Simulation summary

Within DFT (r2SCAN), vacancy-mediated La diffusion in cubic W (No. 229) (on W's site, paired with a vacancy of W) (remark: not checked against measurements; may not be converged with the cell's size) is found to have a solute-vacancy binding energy (positive if they attract) of 1.82 eV.
Within RPBE on r²SCAN geometries, vacancy-mediated Bi diffusion in cubic HfN (No. 225) (on N's site, paired with a vacancy of N) (remark: not checked against measurements) is found to have a solute-vacancy binding energy (positive if they attract) of 0.40 eV.
Vacancy-mediated Na diffusion in trigonal Ta₂N (No. 162) (on Ta's site, paired with a vacancy of Ta) was studied in PBEsol on r²SCAN geometries (remark: not checked against measurements), where its solute-vacancy binding energy (positive if they attract) equals 0.35 eV.
Vacancy-mediated Sn diffusion in cubic RhAl (No. 221) (on Al's site, paired with a vacancy of Al) was studied in RPBE on r²SCAN geometries (remark: not checked against measurements), where its solute-vacancy binding energy (positive if they attract) equals 0.40 eV.
Vacancy-mediated Re diffusion in tetragonal Nb₄N₃ (No. 139) (on Nb's site, paired with a vacancy of Nb) was studied in PBEsol on r²SCAN geometries (remark: not checked against measurements), where its solute-vacancy binding energy (positive if they attract) equals 0.15 eV.
Within optB86b-vdW on r²SCAN geometries, Sb migration by the vacancy mechanism in Mo3Si (Pm-3n) (on Mo's site, paired with a vacancy of Mo) (remark: not checked against measurements) is found to have a solute-vacancy binding energy (positive if they attract) of 1.59 eV.
The Cd–vacancy pair moving on the N sublattice in tetragonal TiTaN₂ (No. 141) (an ordered alloy) was studied in DFT (r2SCAN) (remark: not checked against measurements), where its solute-vacancy binding energy (positive if they attract) equals 0.36 eV.
Li migration by the vacancy mechanism in TiSi2 (Cmcm) (on Si's site, paired with a vacancy of Si, axes a < c < b) was studied in DFT (r2SCAN) (remark: not checked against measurements), where its solute-vacancy binding energy (positive if they attract) equals -0.31 eV.